DFT results

## Na2ScO6Cl in R-3
HSE results
energy of formation: -1.01 eV per atom

## BiMgO3 in #148, (10-10) biaxial strain, ε = +2%
HISS results
computed smallest direct gap: 2.925 eV
energy relative to the unstrained cell: 9.058 meV/atom
mean in-plane stress, positive in tension: 5.438 GPa

## NiAuCaGe2 in #119
HSE results
energy of formation: -0.42 eV per atom

## YPt4Ag in F-43m
GGA-PBEsol results
bulk modulus: 193 GPa

## SnAgSb in #216
PBEsol+D3(BJ) results
volume: 24.4 Å³ per atom

## Pd3Pt6Sc2Y in #12
HSEsol results
density of states within about 0.4 eV of the Fermi level: 0.521 states/eV per atom
energy of mixing from YPt2Pd and ScPt2Pd in the P4/mmm structure: 10.35 meV/atom

## HfScMg in #129
GGA-PBEsol results
remark: without LO-TO splitting
top optical phonon: 249 cm⁻¹

## MgCd3STe3 in R3m
GGA-PBEsol results
bulk modulus: 43 GPa

## InTi2 in #194
r²SCAN results
density: 6.323 g/cm³
mean distance to the nearest neighbour: 2.772 Å
lattice constant a: 4.736 Å
lattice constant c: 5.693 Å
mean distance from the In site to its 11 nearest neighbours: 2.945 Å

## Pd2PtHf in #139
HSE results
density of states within about 0.2 eV of the Fermi level: 0.280 states/eV per atom
mean Fermi velocity: 6.704 10⁵ m/s

## Zn3MnSe4 in #215
GGA-PBEsol results
mean electron mass: 0.13 electron masses

## HfZr5AuSn in Pmm2
DFT-LDA results
density of states within about 0.4 eV of the Fermi level: 0.872 states/eV per atom

## wurtzite BP, uniaxial [0001] strain of -2.4%
HISS results
computed band gap: 2.05 eV
measured: unstrained BP (adamantine, F-43m): band gap = 2.0 eV (300 K)

## HfSSe in #156, (0001) in-plane biaxial strain of -2.4%, no out-of-plane cell relaxation
PET-OMat-S+D3(BJ) (machine-learned potential) results
lowest optical phonon at the zone centre (negative if imaginary): 24.88 cm⁻¹

## ordered ZrSi0.5Ge0.5O4 in #82
HSE results
computed band gap: 5.95 eV

## AlGa3P2As2 in P3m1, at 4 GPa
PET-MAD-S 1.6 (machine-learned potential) results
remark: without LO-TO splitting
top optical phonon: 446 cm⁻¹